Relaxed structures from a DFT study of these cases:
- a 2-atom Rh cluster on bare monoclinic WO3(001)
- a single Rh adatom on bare monoclinic WO3(001)
- a 3-atom Rh cluster on bare monoclinic WO3(001)
- a 4-atom Rh cluster on bare monoclinic WO3(001)
- a 5-atom Rh cluster on bare monoclinic WO3(001)
- a 6-atom Rh cluster on bare monoclinic WO3(001)

They can include metastable forms and reference structures, such as a clean host or a free molecule. Learned potentials proposed many of the starting structures, and made any amorphous part.

A slab (O96Rh5W32, net moment 1.4 μB), relaxed in r2SCAN+rVV10 with the first 64 atoms held:
133
Lattice="10.4162 0 0 -0.0416 10.4161 0 0 0 34.3" pbc="T T F"
O 4.424 1.112 2
O 9.318 1.441 2.007
O 9.612 6.32 2
O 4.089 6.649 2.007
W 4.149 1.048 3.661
W 9.276 1.123 3.662
O 8.126 4.812 3.746
O 2.88 4.854 3.699
W 4.048 6.331 3.662
W 9.336 6.256 3.661
O 2.897 10.02 3.746
O 8.067 10.062 3.699
O 2.665 2.281 3.782
O 5.56 5.126 3.781
O 7.852 7.489 3.782
O 0.332 10.335 3.781
O 7.857 2.3 4.171
O 0.109 2.528 4.24
O 5.28 2.56 4.194
O 0.368 5.108 4.168
O 2.628 7.508 4.171
O 5.297 7.736 4.24
O 0.051 7.768 4.194
O 5.555 10.316 4.168
W 1.564 3.659 4.407
W 6.673 3.763 4.408
W 6.751 8.867 4.407
W 1.444 8.971 4.408
O 9.296 0.739 5.964
O 3.805 1.02 5.976
O 4.067 5.947 5.964
O 8.992 6.228 5.976
O 1.916 3.687 6.095
O 6.723 4.072 6.104
O 7.103 8.895 6.095
O 1.494 9.28 6.104
W 4.214 0.994 7.665
W 9.344 1.102 7.664
O 0.459 2.131 7.727
O 5.624 2.179 7.666
O 8.207 2.538 7.728
O 0.05 4.708 7.725
W 9.402 6.202 7.665
W 4.115 6.31 7.664
O 5.646 7.339 7.727
O 0.395 7.387 7.666
O 2.978 7.746 7.728
O 5.237 9.916 7.725
O 3.039 2.491 8.233
O 5.211 4.751 8.222
O 2.626 5.152 8.223
O 8.226 7.699 8.233
O -0.018 9.959 8.222
O 7.813 10.36 8.223
W 1.601 3.622 8.293
W 6.707 3.694 8.293
O 7.883 5.107 8.284
W 6.788 8.83 8.293
W 1.478 8.902 8.293
O 2.654 10.315 8.284
O 4.554 1.029 9.857
O 9.432 1.367 9.868
O 9.741 6.237 9.857
O 4.203 6.575 9.868
O 6.751 3.266 9.99
O 1.229 3.597 10.007
O 1.526 8.483 9.995
O 6.404 8.81 10.001
W 4.197 1.026 11.549
W 9.47 0.97 11.553
O 2.718 2.127 11.649
O 3.058 4.729 11.618
O 5.723 5.071 11.63
W 4.247 6.177 11.552
W 9.376 6.236 11.554
O 7.912 7.355 11.628
O 8.242 9.943 11.604
O 0.49 10.28 11.649
O 8.308 4.695 11.675
O 3.086 9.902 11.673
O 7.961 2.092 12.113
O 5.3 2.49 12.088
O 0.469 5.103 12.13
O 2.739 7.302 12.123
O 0.092 7.697 12.107
O 5.649 10.323 12.116
O 0.135 2.446 12.161
W 1.574 3.632 12.167
W 6.843 3.555 12.164
O 5.328 7.652 12.157
W 1.624 8.767 12.164
W 6.76 8.85 12.168
O 9.464 0.572 13.742
O 4.292 5.773 13.73
O 9.024 6.197 13.709
O 3.885 0.973 13.811
O 1.928 3.566 13.91
O 6.809 3.817 13.91
O 7.077 8.842 13.903
O 1.662 9.098 13.912
W 9.49 0.862 15.432
W 4.28 6.078 15.416
W 9.47 6.181 15.373
W 4.164 0.961 15.498
O 0.127 4.686 15.512
O 0.533 7.267 15.456
O 8.351 2.395 15.649
O 3.188 7.605 15.628
O 0.499 2.04 15.728
O 5.751 7.255 15.706
O 5.678 2.059 15.812
O 5.33 9.918 15.791
O 7.955 5.087 15.947
O 8.422 7.722 15.932
W 1.628 3.568 16.041
O 2.794 5.074 15.989
W 1.683 8.721 16.026
O 0.139 9.884 16.037
O 3.11 2.392 16.132
W 6.862 3.475 16.091
O 5.359 4.692 16.09
W 6.787 8.795 16.105
O 7.973 10.308 16.091
O 2.809 10.221 16.192
O 1.241 3.758 17.748
O 1.557 8.252 17.716
O 7.055 3.41 17.845
O 6.712 8.642 17.864
Rh 8.319 5.178 18.01
Rh 8.562 7.527 18.06
Rh 0.059 4.902 18.949
Rh 0.317 7.253 18.971
Rh 8.825 6.268 20.224

A slab (O96Rh5W32, net moment 2.7 μB), relaxed in PBEsol with the first 64 atoms held:
133
Lattice="10.4162 0 0 -0.0416 10.4161 0 0 0 34.3" pbc="T T F"
O 4.424 1.112 2
O 9.318 1.441 2.007
O 9.612 6.32 2
O 4.089 6.649 2.007
W 4.149 1.048 3.661
W 9.276 1.123 3.662
O 8.126 4.812 3.746
O 2.88 4.854 3.699
W 4.048 6.331 3.662
W 9.336 6.256 3.661
O 2.897 10.02 3.746
O 8.067 10.062 3.699
O 2.665 2.281 3.782
O 5.56 5.126 3.781
O 7.852 7.489 3.782
O 0.332 10.335 3.781
O 7.857 2.3 4.171
O 0.109 2.528 4.24
O 5.28 2.56 4.194
O 0.368 5.108 4.168
O 2.628 7.508 4.171
O 5.297 7.736 4.24
O 0.051 7.768 4.194
O 5.555 10.316 4.168
W 1.564 3.659 4.407
W 6.673 3.763 4.408
W 6.751 8.867 4.407
W 1.444 8.971 4.408
O 9.296 0.739 5.964
O 3.805 1.02 5.976
O 4.067 5.947 5.964
O 8.992 6.228 5.976
O 1.916 3.687 6.095
O 6.723 4.072 6.104
O 7.103 8.895 6.095
O 1.494 9.28 6.104
W 4.214 0.994 7.665
W 9.344 1.102 7.664
O 0.459 2.131 7.727
O 5.624 2.179 7.666
O 8.207 2.538 7.728
O 0.05 4.708 7.725
W 9.402 6.202 7.665
W 4.115 6.31 7.664
O 5.646 7.339 7.727
O 0.395 7.387 7.666
O 2.978 7.746 7.728
O 5.237 9.916 7.725
O 3.039 2.491 8.233
O 5.211 4.751 8.222
O 2.626 5.152 8.223
O 8.226 7.699 8.233
O -0.018 9.959 8.222
O 7.813 10.36 8.223
W 1.601 3.622 8.293
W 6.707 3.694 8.293
O 7.883 5.107 8.284
W 6.788 8.83 8.293
W 1.478 8.902 8.293
O 2.654 10.315 8.284
O 4.554 1.029 9.857
O 9.432 1.367 9.868
O 9.741 6.237 9.857
O 4.203 6.575 9.868
O 6.731 3.296 10.004
O 1.268 3.591 10.021
O 1.51 8.518 10.01
O 6.451 8.802 10.011
W 4.255 0.986 11.569
W 9.433 1.035 11.57
O 8.289 4.702 11.648
W 9.418 6.194 11.564
W 4.216 6.253 11.582
O 2.765 2.147 11.724
O 3.047 4.767 11.673
O 5.697 5.083 11.709
O 7.944 7.35 11.703
O 3.064 9.935 11.715
O 8.266 9.96 11.676
O 0.463 10.299 11.697
O 7.953 2.119 12.075
O 0.144 2.461 12.127
O 5.318 2.484 12.125
O 0.467 5.091 12.115
O 2.74 7.363 12.114
O 0.095 7.676 12.121
O 5.671 10.308 12.088
W 1.627 3.607 12.172
W 6.809 3.607 12.177
O 5.35 7.667 12.152
W 1.564 8.825 12.183
W 6.83 8.823 12.22
O 4.262 5.881 13.727
O 8.996 6.1 13.744
O 9.479 0.747 13.828
O 3.987 0.901 13.835
O 1.852 3.541 13.946
O 6.917 3.817 13.941
O 7.099 8.853 13.949
O 1.539 9.12 13.943
W 9.331 6.139 15.425
W 4.183 6.305 15.409
O 2.654 7.327 15.427
W 4.174 1.035 15.535
W 9.429 0.951 15.53
O 5.34 7.791 15.539
O 0.437 5.069 15.613
O 5.35 2.461 15.694
O 0.01 7.63 15.692
O 7.99 2.11 15.876
O 0.142 2.416 15.911
O 3.173 4.72 15.868
O 5.771 5.203 15.902
O 2.787 2.1 16.12
W 1.573 3.613 16.072
W 6.849 3.575 16.129
O 7.915 7.256 16.105
W 1.467 8.755 16.07
O 3.029 9.94 16.108
O 8.246 9.981 16.132
O 8.364 4.718 16.168
O 0.363 10.264 16.185
O 5.569 10.294 16.17
W 6.882 8.76 16.421
Rh 4.41 8.837 17.218
O 1.588 3.964 17.81
O 1.613 8.324 17.78
O 6.629 3.469 17.904
Rh 5.625 5.323 17.898
Rh 3.258 5.374 17.87
O 7.17 8.813 18.203
Rh 5.75 7.473 18.733
Rh 3.254 7.49 18.824

A slab (O96Rh5W32, net moment 0.8 μB), relaxed in rev-vdW-DF2 with the first 64 atoms held:
133
Lattice="10.4162 0 0 -0.0416 10.4161 0 0 0 34.3" pbc="T T F"
O 4.424 1.112 2
O 9.318 1.441 2.007
O 9.612 6.32 2
O 4.089 6.649 2.007
W 4.149 1.048 3.661
W 9.276 1.123 3.662
O 8.126 4.812 3.746
O 2.88 4.854 3.699
W 4.048 6.331 3.662
W 9.336 6.256 3.661
O 2.897 10.02 3.746
O 8.067 10.062 3.699
O 2.665 2.281 3.782
O 5.56 5.126 3.781
O 7.852 7.489 3.782
O 0.332 10.335 3.781
O 7.857 2.3 4.171
O 0.109 2.528 4.24
O 5.28 2.56 4.194
O 0.368 5.108 4.168
O 2.628 7.508 4.171
O 5.297 7.736 4.24
O 0.051 7.768 4.194
O 5.555 10.316 4.168
W 1.564 3.659 4.407
W 6.673 3.763 4.408
W 6.751 8.867 4.407
W 1.444 8.971 4.408
O 9.296 0.739 5.964
O 3.805 1.02 5.976
O 4.067 5.947 5.964
O 8.992 6.228 5.976
O 1.916 3.687 6.095
O 6.723 4.072 6.104
O 7.103 8.895 6.095
O 1.494 9.28 6.104
W 4.214 0.994 7.665
W 9.344 1.102 7.664
O 0.459 2.131 7.727
O 5.624 2.179 7.666
O 8.207 2.538 7.728
O 0.05 4.708 7.725
W 9.402 6.202 7.665
W 4.115 6.31 7.664
O 5.646 7.339 7.727
O 0.395 7.387 7.666
O 2.978 7.746 7.728
O 5.237 9.916 7.725
O 3.039 2.491 8.233
O 5.211 4.751 8.222
O 2.626 5.152 8.223
O 8.226 7.699 8.233
O -0.018 9.959 8.222
O 7.813 10.36 8.223
W 1.601 3.622 8.293
W 6.707 3.694 8.293
O 7.883 5.107 8.284
W 6.788 8.83 8.293
W 1.478 8.902 8.293
O 2.654 10.315 8.284
O 4.554 1.029 9.857
O 9.432 1.367 9.868
O 9.741 6.237 9.857
O 4.203 6.575 9.868
O 6.727 3.271 10.003
O 1.243 3.588 10.023
O 1.505 8.493 10.01
O 6.42 8.801 10.009
W 4.243 0.981 11.575
W 9.445 1.006 11.571
O 8.332 4.647 11.647
W 4.229 6.226 11.584
W 9.401 6.188 11.568
O 2.721 2.092 11.726
O 3.08 4.716 11.661
O 5.737 5.102 11.709
O 7.898 7.301 11.684
O 3.107 9.881 11.716
O 8.3 9.907 11.654
O 0.507 10.317 11.692
O 7.921 2.057 12.098
O 2.703 7.303 12.133
O 5.707 10.342 12.115
O 0.107 2.475 12.172
O 5.278 2.509 12.154
W 1.616 3.603 12.198
W 6.821 3.575 12.203
O 0.492 5.115 12.154
O 0.051 7.701 12.155
O 5.306 7.69 12.18
W 1.574 8.796 12.206
W 6.818 8.819 12.235
O 9.459 0.672 13.848
O 4.253 5.872 13.754
O 8.934 6.082 13.775
O 3.987 0.861 13.884
O 1.887 3.528 13.964
O 6.942 3.809 13.959
O 7.123 8.825 13.957
O 1.575 9.122 13.963
W 9.316 6.133 15.453
W 4.221 6.251 15.45
O 2.669 7.294 15.522
W 9.422 0.925 15.551
W 4.175 1.014 15.591
O 0.459 5.088 15.627
O 5.333 2.463 15.736
O -0.009 7.65 15.659
O 5.347 7.766 15.66
O 7.96 2.067 15.897
O 0.119 2.428 15.871
O 3.184 4.69 15.944
O 5.777 5.162 15.915
W 1.566 3.611 16.116
W 1.472 8.723 16.114
O 2.764 2.066 16.171
W 6.848 3.571 16.206
O 8.39 4.679 16.221
O 7.906 7.217 16.203
O 3.045 9.909 16.18
O 8.259 9.94 16.2
O 0.383 10.273 16.209
O 5.583 10.29 16.269
W 6.886 8.738 16.556
Rh 4.402 8.837 17.368
O 1.541 8.301 17.83
O 1.516 3.916 17.864
O 6.672 3.42 17.98
Rh 3.228 5.324 18.008
Rh 5.589 5.272 18.108
O 7.181 8.756 18.328
Rh 5.676 7.444 18.947
Rh 3.215 7.451 18.966

A slab (O96Rh5W32, net moment 0.7 μB), relaxed in PBEsol with the first 64 atoms held:
133
Lattice="10.4162 0 0 -0.0416 10.4161 0 0 0 34.3" pbc="T T F"
O 4.424 1.112 2
O 9.318 1.441 2.007
O 9.612 6.32 2
O 4.089 6.649 2.007
W 4.149 1.048 3.661
W 9.276 1.123 3.662
O 8.126 4.812 3.746
O 2.88 4.854 3.699
W 4.048 6.331 3.662
W 9.336 6.256 3.661
O 2.897 10.02 3.746
O 8.067 10.062 3.699
O 2.665 2.281 3.782
O 5.56 5.126 3.781
O 7.852 7.489 3.782
O 0.332 10.335 3.781
O 7.857 2.3 4.171
O 0.109 2.528 4.24
O 5.28 2.56 4.194
O 0.368 5.108 4.168
O 2.628 7.508 4.171
O 5.297 7.736 4.24
O 0.051 7.768 4.194
O 5.555 10.316 4.168
W 1.564 3.659 4.407
W 6.673 3.763 4.408
W 6.751 8.867 4.407
W 1.444 8.971 4.408
O 9.296 0.739 5.964
O 3.805 1.02 5.976
O 4.067 5.947 5.964
O 8.992 6.228 5.976
O 1.916 3.687 6.095
O 6.723 4.072 6.104
O 7.103 8.895 6.095
O 1.494 9.28 6.104
W 4.214 0.994 7.665
W 9.344 1.102 7.664
O 0.459 2.131 7.727
O 5.624 2.179 7.666
O 8.207 2.538 7.728
O 0.05 4.708 7.725
W 9.402 6.202 7.665
W 4.115 6.31 7.664
O 5.646 7.339 7.727
O 0.395 7.387 7.666
O 2.978 7.746 7.728
O 5.237 9.916 7.725
O 3.039 2.491 8.233
O 5.211 4.751 8.222
O 2.626 5.152 8.223
O 8.226 7.699 8.233
O -0.018 9.959 8.222
O 7.813 10.36 8.223
W 1.601 3.622 8.293
W 6.707 3.694 8.293
O 7.883 5.107 8.284
W 6.788 8.83 8.293
W 1.478 8.902 8.293
O 2.654 10.315 8.284
O 4.554 1.029 9.857
O 9.432 1.367 9.868
O 9.741 6.237 9.857
O 4.203 6.575 9.868
O 6.745 3.305 10.004
O 1.264 3.593 10.023
O 1.522 8.527 10.013
O 6.436 8.808 10.014
W 4.24 1.019 11.564
W 9.436 1.016 11.571
W 4.221 6.222 11.57
W 9.414 6.227 11.569
O 8.246 9.959 11.645
O 2.736 2.133 11.706
O 3.064 4.745 11.664
O 8.298 4.722 11.716
O 5.709 5.091 11.694
O 7.935 7.37 11.681
O 3.079 9.93 11.715
O 0.472 10.298 11.728
O 7.956 2.123 12.078
O 5.304 2.498 12.075
O 0.477 5.099 12.11
O 2.74 7.333 12.098
O 0.109 7.699 12.101
O 5.334 7.669 12.145
O 5.659 10.325 12.091
O 0.138 2.461 12.152
W 1.605 3.613 12.171
W 6.819 3.601 12.186
W 1.607 8.816 12.175
W 6.79 8.835 12.187
O 9.082 6.223 13.712
O 9.398 0.681 13.774
O 4.283 5.868 13.761
O 3.983 0.986 13.866
O 1.904 3.565 13.939
O 6.791 3.766 13.945
O 7.03 8.867 13.939
O 1.677 9.072 13.949
W 9.503 6.19 15.386
W 9.469 0.905 15.478
O 0.139 4.694 15.502
W 4.278 6.118 15.461
O 0.554 7.281 15.489
W 4.208 0.977 15.567
O 3.192 7.631 15.737
O 0.488 2.063 15.779
O 8.338 2.414 15.796
O 5.753 7.284 15.775
O 5.677 2.098 15.932
O 7.96 5.098 15.891
O 8.427 7.737 15.916
O 5.35 9.945 15.892
W 1.641 3.575 16.037
O 2.805 5.079 15.991
W 1.678 8.764 16.043
O 0.142 9.916 16.008
O 5.366 4.734 16.122
O 3.109 2.4 16.171
W 6.866 3.531 16.187
W 6.815 8.797 16.176
O 2.815 10.246 16.234
O 7.984 10.308 16.151
O 1.195 3.835 17.741
O 1.441 8.291 17.739
O 6.984 3.483 17.978
Rh 8.204 5.186 17.95
Rh 8.409 7.546 18.013
O 6.67 8.664 17.968
Rh 10.393 4.962 18.832
Rh 0.169 7.31 18.899
Rh 8.732 6.248 20.151

A slab (O96Rh5W32, net moment 0.7 μB), relaxed in rev-vdW-DF2 with the first 64 atoms held:
133
Lattice="10.4162 0 0 -0.0416 10.4161 0 0 0 34.3" pbc="T T F"
O 4.424 1.112 2
O 9.318 1.441 2.007
O 9.612 6.32 2
O 4.089 6.649 2.007
W 4.149 1.048 3.661
W 9.276 1.123 3.662
O 8.126 4.812 3.746
O 2.88 4.854 3.699
W 4.048 6.331 3.662
W 9.336 6.256 3.661
O 2.897 10.02 3.746
O 8.067 10.062 3.699
O 2.665 2.281 3.782
O 5.56 5.126 3.781
O 7.852 7.489 3.782
O 0.332 10.335 3.781
O 7.857 2.3 4.171
O 0.109 2.528 4.24
O 5.28 2.56 4.194
O 0.368 5.108 4.168
O 2.628 7.508 4.171
O 5.297 7.736 4.24
O 0.051 7.768 4.194
O 5.555 10.316 4.168
W 1.564 3.659 4.407
W 6.673 3.763 4.408
W 6.751 8.867 4.407
W 1.444 8.971 4.408
O 9.296 0.739 5.964
O 3.805 1.02 5.976
O 4.067 5.947 5.964
O 8.992 6.228 5.976
O 1.916 3.687 6.095
O 6.723 4.072 6.104
O 7.103 8.895 6.095
O 1.494 9.28 6.104
W 4.214 0.994 7.665
W 9.344 1.102 7.664
O 0.459 2.131 7.727
O 5.624 2.179 7.666
O 8.207 2.538 7.728
O 0.05 4.708 7.725
W 9.402 6.202 7.665
W 4.115 6.31 7.664
O 5.646 7.339 7.727
O 0.395 7.387 7.666
O 2.978 7.746 7.728
O 5.237 9.916 7.725
O 3.039 2.491 8.233
O 5.211 4.751 8.222
O 2.626 5.152 8.223
O 8.226 7.699 8.233
O -0.018 9.959 8.222
O 7.813 10.36 8.223
W 1.601 3.622 8.293
W 6.707 3.694 8.293
O 7.883 5.107 8.284
W 6.788 8.83 8.293
W 1.478 8.902 8.293
O 2.654 10.315 8.284
O 4.554 1.029 9.857
O 9.432 1.367 9.868
O 9.741 6.237 9.857
O 4.203 6.575 9.868
O 6.745 3.273 10.005
O 1.234 3.591 10.024
O 1.522 8.494 10.013
O 6.405 8.807 10.015
W 4.226 1.014 11.567
W 9.448 0.986 11.571
O 3.091 4.698 11.638
W 4.231 6.193 11.571
W 9.402 6.223 11.572
O 8.274 9.91 11.622
O 2.696 2.087 11.687
O 8.337 4.667 11.709
O 5.749 5.104 11.674
O 7.892 7.322 11.662
O 3.12 9.874 11.708
O 0.514 10.314 11.702
O 7.928 2.064 12.118
O 5.268 2.519 12.106
O 0.503 5.123 12.144
O 2.71 7.276 12.137
O 0.07 7.721 12.126
O 5.689 10.351 12.131
O 0.105 2.472 12.193
W 1.593 3.608 12.192
W 6.832 3.575 12.199
O 5.297 7.68 12.185
W 1.617 8.791 12.194
W 6.778 8.828 12.201
O 9.026 6.2 13.737
O 9.434 0.588 13.788
O 4.302 5.781 13.775
O 3.919 0.963 13.872
O 7.078 8.836 13.948
O 1.941 3.553 13.951
O 6.811 3.792 13.96
O 1.675 9.089 13.963
W 9.487 6.168 15.406
W 9.492 0.861 15.492
O 0.117 4.651 15.534
W 4.294 6.076 15.475
O 0.572 7.233 15.498
W 4.192 0.952 15.571
O 3.227 7.624 15.704
O 0.534 2.008 15.775
O 8.383 2.411 15.762
O 5.794 7.226 15.785
O 5.717 2.036 15.896
O 5.332 9.885 15.867
O 2.785 5.088 16.04
O 7.953 5.098 15.995
O 8.461 7.729 15.998
W 1.641 3.558 16.085
W 1.693 8.718 16.083
O 0.128 9.856 16.08
O 3.147 2.404 16.202
W 6.878 3.482 16.204
O 5.352 4.669 16.168
W 6.811 8.777 16.206
O 7.967 10.312 16.18
O 2.804 10.235 16.278
O 1.208 3.772 17.798
O 1.514 8.223 17.78
O 7.023 3.404 17.985
O 6.669 8.644 17.991
Rh 8.247 5.178 18.072
Rh 8.486 7.544 18.132
Rh 0.02 4.907 18.975
Rh 0.256 7.272 19.032
Rh 8.782 6.241 20.294

A slab (O96Rh6W32, net moment 2 μB), relaxed in r2SCAN+rVV10 with the first 64 atoms held:
134
Lattice="10.4162 0 0 -0.0416 10.4161 0 0 0 34.3" pbc="T T F"
O 4.424 1.112 2
O 9.318 1.441 2.007
O 9.612 6.32 2
O 4.089 6.649 2.007
W 4.149 1.048 3.661
W 9.276 1.123 3.662
O 8.126 4.812 3.746
O 2.88 4.854 3.699
W 4.048 6.331 3.662
W 9.336 6.256 3.661
O 2.897 10.02 3.746
O 8.067 10.062 3.699
O 2.665 2.281 3.782
O 5.56 5.126 3.781
O 7.852 7.489 3.782
O 0.332 10.335 3.781
O 7.857 2.3 4.171
O 0.109 2.528 4.24
O 5.28 2.56 4.194
O 0.368 5.108 4.168
O 2.628 7.508 4.171
O 5.297 7.736 4.24
O 0.051 7.768 4.194
O 5.555 10.316 4.168
W 1.564 3.659 4.407
W 6.673 3.763 4.408
W 6.751 8.867 4.407
W 1.444 8.971 4.408
O 9.296 0.739 5.964
O 3.805 1.02 5.976
O 4.067 5.947 5.964
O 8.992 6.228 5.976
O 1.916 3.687 6.095
O 6.723 4.072 6.104
O 7.103 8.895 6.095
O 1.494 9.28 6.104
W 4.214 0.994 7.665
W 9.344 1.102 7.664
O 0.459 2.131 7.727
O 5.624 2.179 7.666
O 8.207 2.538 7.728
O 0.05 4.708 7.725
W 9.402 6.202 7.665
W 4.115 6.31 7.664
O 5.646 7.339 7.727
O 0.395 7.387 7.666
O 2.978 7.746 7.728
O 5.237 9.916 7.725
O 3.039 2.491 8.233
O 5.211 4.751 8.222
O 2.626 5.152 8.223
O 8.226 7.699 8.233
O -0.018 9.959 8.222
O 7.813 10.36 8.223
W 1.601 3.622 8.293
W 6.707 3.694 8.293
O 7.883 5.107 8.284
W 6.788 8.83 8.293
W 1.478 8.902 8.293
O 2.654 10.315 8.284
O 4.554 1.029 9.857
O 9.432 1.367 9.868
O 9.741 6.237 9.857
O 4.203 6.575 9.868
O 6.74 3.25 9.981
O 1.193 3.602 9.992
O 1.512 8.456 9.981
O 6.379 8.806 9.994
W 9.469 0.899 11.541
O 3.058 4.715 11.545
W 4.243 6.104 11.541
W 9.318 6.198 11.541
O 8.245 9.922 11.525
W 4.128 0.998 11.557
O 2.72 2.157 11.574
O 8.323 4.664 11.596
O 5.753 5.08 11.6
O 7.901 7.345 11.554
O 3.089 9.877 11.604
O 0.527 10.293 11.604
O 7.982 2.087 12.132
O 5.305 2.487 12.136
O 0.485 5.135 12.119
O 2.748 7.291 12.115
O 0.065 7.702 12.111
W 6.712 8.826 12.143
O 5.678 10.326 12.137
O 0.135 2.442 12.171
W 6.83 3.502 12.179
W 1.518 3.629 12.164
O 5.322 7.644 12.177
W 1.596 8.702 12.163
O 9.478 0.508 13.676
O 3.746 0.96 13.689
O 4.244 5.708 13.695
O 8.963 6.172 13.69
O 7.203 8.747 13.84
O 1.927 3.609 13.876
O 6.89 3.925 13.878
O 1.643 9.055 13.883
O 5.682 10.215 15.324
W 9.455 0.856 15.364
W 4.301 0.973 15.355
W 4.23 6.124 15.37
W 9.323 6.176 15.378
O 5.43 2.423 15.452
O 5.411 7.534 15.49
O 8.027 2.078 15.589
O 0.133 2.362 15.61
O 0.388 5.028 15.57
O 2.793 7.26 15.63
O 0.109 7.598 15.602
O 2.735 2.078 15.942
W 1.499 3.563 16.037
W 6.811 8.773 15.97
O 3.189 9.852 16.013
O 0.442 10.232 16.016
W 6.897 3.496 16.127
O 8.294 4.745 16.061
O 3.078 4.754 16.114
O 7.994 7.311 16.109
W 1.559 8.708 16.072
O 8.279 9.969 16.059
O 5.582 4.986 16.21
O 6.31 9.028 17.642
Rh 4.254 4.064 17.672
O 6.979 3.148 17.849
O 1.236 3.667 17.797
O 1.438 8.383 17.828
Rh 3.587 1.617 17.891
Rh 3.12 9.568 17.971
Rh 5.346 0.074 18.548
Rh 5.506 2.514 19.181
Rh 2.517 3.314 19.193

A slab (O96Rh6W32, net moment 6.1 μB), relaxed in r2SCAN+rVV10 with the first 64 atoms held:
134
Lattice="10.4162 0 0 -0.0416 10.4161 0 0 0 34.3" pbc="T T F"
O 4.424 1.112 2
O 9.318 1.441 2.007
O 9.612 6.32 2
O 4.089 6.649 2.007
W 4.149 1.048 3.661
W 9.276 1.123 3.662
O 8.126 4.812 3.746
O 2.88 4.854 3.699
W 4.048 6.331 3.662
W 9.336 6.256 3.661
O 2.897 10.02 3.746
O 8.067 10.062 3.699
O 2.665 2.281 3.782
O 5.56 5.126 3.781
O 7.852 7.489 3.782
O 0.332 10.335 3.781
O 7.857 2.3 4.171
O 0.109 2.528 4.24
O 5.28 2.56 4.194
O 0.368 5.108 4.168
O 2.628 7.508 4.171
O 5.297 7.736 4.24
O 0.051 7.768 4.194
O 5.555 10.316 4.168
W 1.564 3.659 4.407
W 6.673 3.763 4.408
W 6.751 8.867 4.407
W 1.444 8.971 4.408
O 9.296 0.739 5.964
O 3.805 1.02 5.976
O 4.067 5.947 5.964
O 8.992 6.228 5.976
O 1.916 3.687 6.095
O 6.723 4.072 6.104
O 7.103 8.895 6.095
O 1.494 9.28 6.104
W 4.214 0.994 7.665
W 9.344 1.102 7.664
O 0.459 2.131 7.727
O 5.624 2.179 7.666
O 8.207 2.538 7.728
O 0.05 4.708 7.725
W 9.402 6.202 7.665
W 4.115 6.31 7.664
O 5.646 7.339 7.727
O 0.395 7.387 7.666
O 2.978 7.746 7.728
O 5.237 9.916 7.725
O 3.039 2.491 8.233
O 5.211 4.751 8.222
O 2.626 5.152 8.223
O 8.226 7.699 8.233
O -0.018 9.959 8.222
O 7.813 10.36 8.223
W 1.601 3.622 8.293
W 6.707 3.694 8.293
O 7.883 5.107 8.284
W 6.788 8.83 8.293
W 1.478 8.902 8.293
O 2.654 10.315 8.284
O 4.554 1.029 9.857
O 9.432 1.367 9.868
O 9.741 6.237 9.857
O 4.203 6.575 9.868
O 6.729 3.232 9.977
O 1.201 3.605 9.995
O 1.504 8.458 9.982
O 6.392 8.823 9.995
W 9.484 0.907 11.544
W 4.124 0.988 11.544
O 3.048 4.721 11.542
W 4.255 6.105 11.547
W 9.301 6.197 11.539
O 2.72 2.146 11.59
O 8.32 4.653 11.564
O 5.763 5.072 11.579
O 7.904 7.359 11.573
O 3.088 9.877 11.604
O 8.263 9.923 11.574
O 0.529 10.291 11.604
O 7.969 2.066 12.084
O 0.131 2.457 12.145
O 5.289 2.485 12.149
O 2.753 7.305 12.124
O 0.061 7.685 12.14
O 5.666 10.349 12.137
W 6.827 3.479 12.152
W 1.523 3.639 12.166
O 0.475 5.13 12.154
O 5.337 7.657 12.166
W 1.586 8.697 12.181
W 6.713 8.854 12.175
O 4.281 5.724 13.621
O 9.528 0.624 13.73
O 3.708 0.917 13.749
O 8.851 6.124 13.665
O 1.94 3.542 13.881
O 6.96 3.831 13.864
O 7.14 8.85 13.879
O 1.619 9.11 13.884
W 4.265 6.191 15.302
W 9.322 6.152 15.325
O 2.782 7.317 15.304
W 9.524 0.879 15.437
W 4.052 0.976 15.435
O 0.35 4.982 15.353
O 5.312 2.424 15.496
O 0.1 7.55 15.487
O 5.388 7.673 15.46
O 8.037 2.103 15.693
O 5.539 10.31 15.7
O 0.209 2.353 15.788
O 5.756 5.065 15.799
O 3.142 4.788 15.944
W 1.592 3.651 16.041
O 0.381 10.137 16.024
W 6.783 3.425 16.052
O 7.971 7.346 16.075
W 1.599 8.622 16.093
W 6.736 8.903 16.089
O 3.009 9.942 16.133
O 8.225 10.034 16.096
O 2.799 2.171 16.201
O 8.318 4.757 16.216
Rh 6.999 5.984 17.401
O 1.289 4.228 17.684
O 6.527 3.11 17.783
Rh 1.327 6.355 17.849
O 6.412 8.825 17.816
O 1.145 8.432 17.895
Rh 3.837 5.655 18.114
Rh 3.159 8.013 18.164
Rh 5.784 4.582 18.944
Rh 5.466 7.286 18.863
